Computed values

At the transition-state theory on ωB97M-V//r2SCAN+rVV10 level, the reaction aniline → NHPh* + H* (by N-H scission, opening one of the surface's Si-O bonds) on amorphous SiO2 with Si-bound CH3 groups at an areal density of 4.1 nm⁻² (lateral cell area 1.45 nm², under 10 Pa of gas) (remark: r2SCAN+rVV10 missed its lab check on sticking probabilities; may include the release of crowding strain; one patch of a glass that a learned potential made; the product can fall back, so it assumes a further step that takes 1 s; the saddle covers only part of the step; the slab may have a lower form) shows a log10 of the net rate per site in s⁻¹, ignoring competing reactions (150 °C) of -8.5, a log10 of the net rate per site in s⁻¹, ignoring competing reactions (250 °C) of -9.5, a log10 of the net rate per site in s⁻¹, ignoring competing reactions (350 °C) of -10.1 and a log10 of the net rate per site in s⁻¹, ignoring competing reactions (450 °C) of -10.6.

At the transition-state theory on optB88-vdW//r2SCAN+rVV10 level, the reaction [C7H5O2]* + MoO2Cl2 → Cl* + [C7H5O2]MoO2Cl at a full inhibitor layer of benzoic acid (bound by PhCOOH + NH2* → C7H5O2* + NH3; 4.3 per nm²), less one molecule per cell, on amorphous Si3N4 with surface densities of 4.3 NH2 and 4.3 NH per nm² (lateral cell area 1.16 nm², under 10 Pa of gas) (remark: not checked against measurements; from a constrained structure, not a true saddle; its edge-sharing tetrahedra may be unusually reactive; one patch of a glass that a learned potential made; the slab has a lower form; the true top may be higher; with estimated vibrations) shows a log10 of the net rate per site in s⁻¹, ignoring competing reactions (250 °C) of -8.3, a log10 of the net rate per site in s⁻¹, ignoring competing reactions (400 °C) of -6.6 and a log10 of the net rate per site in s⁻¹, ignoring competing reactions (550 °C) of -5.4.

According to transition-state theory on rev-vdW-DF2//r2SCAN+rVV10, the reaction SiH(NMe2)3 → Si(NMe2)3* + H* (SiH(NMe2)3 = tris(dimethylamino)silane) at a full inhibitor layer of butanethiol (bound by BuSH → C4H9* + S* + ½ H2; 2.7 per nm²) on W (110), bare (lateral cell area 1.48 nm², under 10 Pa of gas) (remark: not checked against measurements; with estimated vibrations) has a log10 of the net rate per site in s⁻¹, ignoring competing reactions (150 °C) of -15.6, a log10 of the net rate per site in s⁻¹, ignoring competing reactions (250 °C) of -13.4 and a log10 of the net rate per site in s⁻¹, ignoring competing reactions (350 °C) of -11.9.

At the transition-state theory on optB88-vdW//r2SCAN+rVV10 level, the reaction Ru(EtCp)(NC4H4) → C11H12NRu* + H* (by C-H scission; Ru(EtCp)(NC4H4) = (ethylcyclopentadienyl)(pyrrolyl)ruthenium) on Ru (0001), bare (lateral cell area 1.01 nm², under 10 Pa of gas) (remark: r2SCAN+rVV10 missed its lab check on sticking probabilities; assumes that the H is carried off; crowded by its periodic images; the adsorbed molecule has a nearly broken bond; with estimated vibrations) shows a log10 of the net rate per site in s⁻¹, ignoring competing reactions (150 °C) of 3.5, a log10 of the net rate per site in s⁻¹, ignoring competing reactions (250 °C) of 4.1, a log10 of the net rate per site in s⁻¹, ignoring competing reactions (350 °C) of 4.1 and a log10 of the net rate per site in s⁻¹, ignoring competing reactions (450 °C) of 4.1.

At the transition-state theory on r2SCAN+rVV10 level, the reaction Ru(tmm)(CO)3 → Ru(tmm)(CO)2* + CO (Ru(tmm)(CO)3 = tricarbonyl(trimethylenemethane)ruthenium) at a full inhibitor layer of ethanol (bound by EtOH + OH* → C2H5O* + H2O; 5.4 per nm²), less one molecule per cell, on amorphous Al2O3 with 7.2 OH/nm² (lateral cell area 1.11 nm², under 10 Pa of gas) (remark: not checked against measurements; a product has no bond to the surface, and might desorb; no saddle was found; one patch of a glass that a learned potential made; the products lie above the transition state; the slab has a lower form; with estimated vibrations) shows a log10 of the net rate per site in s⁻¹, ignoring competing reactions (150 °C) of -22.5, a log10 of the net rate per site in s⁻¹, ignoring competing reactions (250 °C) of -18.1 and a log10 of the net rate per site in s⁻¹, ignoring competing reactions (350 °C) of -15.0.

According to transition-state theory on optB88-vdW//r2SCAN+rVV10, the reaction SiMe3(NMe2) → SiMe3* + NMe2* (SiMe3(NMe2) = (dimethylamino)trimethylsilane) on non-crystalline HfO2 with an areal fluorine density of 6.7 atoms nm⁻² (lateral cell area 1.19 nm², under 10 Pa of gas) (remark: r2SCAN+rVV10 missed its lab check on sticking probabilities; a lower path may exist; one patch of a glass that a learned potential made; the product can fall back, so it assumes a further step that takes 1 s; the slab has a lower form; with estimated vibrations) has a log10 of the net rate per site in s⁻¹, ignoring competing reactions (150 °C) of -5.4, a log10 of the net rate per site in s⁻¹, ignoring competing reactions (250 °C) of -4.7, a log10 of the net rate per site in s⁻¹, ignoring competing reactions (350 °C) of -6.4 and a log10 of the net rate per site in s⁻¹, ignoring competing reactions (450 °C) of -7.7.